Computed values

WMoO6 (P4/nmm), P4/nmm order with 33% unlike pairs; r2SCAN; energy relative to the P4/nmm order with 100% unlike pairs -1.126 meV/atom